DFT results

Crystal	Space group	Case	Theory	Remark	Substitution energy [eV]
monoclinic Zn3S2Se	P2_1	point defect As_S (site 1 of 2), 1 out of 8	DFT (LDA)	doubtful: it includes the strain energy of another functional's geometry	2.4
MgZn5O6	P3m1	Ga substituting for Zn (site 2 of 5), 1 in 15	DFT (LDA)	doubtful: it includes the strain energy of another functional's geometry	-0.1
thortveitite-type In2Ge2O7	-	point defect Sb_Ge, 1 out of 6	DFT-PBEsol	doubtful	2.4
PdSe2	Pa-3	Cu substituting for Pd, 1 in 8	vdW-DF-cx	doubtful: it includes the strain energy of another functional's geometry	0.4
trigonal Ga2NP	P3m1	point defect S_P, 1 out of 9	DFT (LDA)	doubtful: it includes the strain energy of another functional's geometry	-0.9
WSeTe	P-6m2	Sb substituting for Se, 1 in 8	DFT-PBE	doubtful: it includes the strain energy of another functional's geometry	1.9
trigonal Sn6C5Ge	P3m1	point defect B_C (site 5 of 5), 1 out of 15	r²SCAN+rVV10	-	-1.1
tetragonal ordered AlSb0.5As0.5	P-4m2	point defect Pb_Al, 1 out of 16	DFT-PBE	-	1.4
PdNiGeSi	P21	Cu substituting for Ni, 1 in 8	r²SCAN+rVV10	doubtful: it includes the strain energy of another functional's geometry	1.0
rhombohedral ordered RuGe0.75Si0.25	R3	point defect Al_Si, 1 out of 4	DFT (r2SCAN)	-	-0.1
hexagonal MoZrN2	P-6m2	point defect C_N, 1 out of 18	DFT-PBEsol	-	1.0
trigonal Mo4S6SeTe	P3m1	point defect P_S (site 5 of 6), 1 out of 18	PBE+D3(BJ)	-	1.6
trigonal Cd6SSe3Te2	P3m1	point defect Br_Te (site 2 of 2), 1 out of 6	DFT (r2SCAN)	doubtful	0.3
TaW3Si8	Fmmm	Bi substituting for Si (next to 5 Si, 1 Ta and 4 W), 1 in 16	DFT-PBE	-	3.8
tetragonal ScSi2NbO8	I-4m2	point defect Ta_Nb, 1 out of 4	PET-OMat-S (machine-learned potential)	-	-1.2
rhombohedral PbSnTe2	R-3m	point defect Se_Te, 1 out of 14	PET-OMat-S (machine-learned potential)	-	-0.2
rock-salt InN	Fm-3m	point defect Sb_In, 1 out of 16	PET-MAD-S 1.6 (machine-learned potential)	-	1.0
orthorhombic ordered W0.25Mo0.75S2	Pmm2	point defect Re_Mo (site 3 of 3), 1 out of 6	MACE-MPA-0+D3(BJ) (machine-learned potential)	-	1.2
Mo	Im-3m	Mn substituting for Mo, 1 in 32	DFT-PBEsol	doubtful: it includes the strain energy of another functional's geometry	0.5
cubic ordered CdSe0.75S0.25	P-43m	point defect Al_Cd, 1 out of 16	PW91	doubtful: it includes the strain energy of another functional's geometry	0.0
SnGe3SSe3	Pm	Bi substituting for Ge (next to 1 S and 2 Se), 1 in 12	r²SCAN+rVV10	-	0.6
ZrOs2	P63/mmc	Sc substituting for Zr, 1 in 12	PET-OMat-S (machine-learned potential)	-	0.0
orthorhombic TiHf7C4N4	Pmm2	point defect Zr_Hf (site 5 of 5), 1 out of 14	DFT-PBE	-	0.2
trigonal SnGeSi	P3m1	point defect As_Ge (next to 1 Ge and 3 Sn), 1 out of 8	PBE+D3(BJ)	-	0.2
orthorhombic ordered Sn0.75Ge0.25O2	Immm	point defect Ga_Sn (site 2 of 2), 1 out of 6	r²SCAN+D3(BJ)	doubtful: it includes the strain energy of another functional's geometry	2.0
MAX-phase AlTi2N	-	point defect C_N, 1 out of 8	DFT-PBEsol	-	2.1
rhombohedral NbTaLi2O6	R-3	point defect W_Nb, 1 out of 4	DFT-PBEsol	doubtful	2.4
rock-salt LiBr	-	point defect Te_Br, 1 out of 16	DFT-PBEsol	-	3.5
trigonal ZrHf2C3	P-3m1	point defect W_Zr, 1 out of 4	SevenNet-l3i5 (machine-learned potential)	-	1.7
trigonal Hg2Cd4SSe5	P3m1	point defect Te_Se (site 5 of 5), 1 out of 15	DFT-PBE	doubtful: it includes the strain energy of another functional's geometry	0.4
orthorhombic MgLi2	Cmcm	point defect Cd_Mg, 1 out of 12	MACE-MPA-0 (machine-learned potential)	-	-0.6
tetragonal AlGa2As3	I-4m2	point defect Zn_Ga, 1 out of 10	SevenNet-l3i5 (machine-learned potential)	-	0.2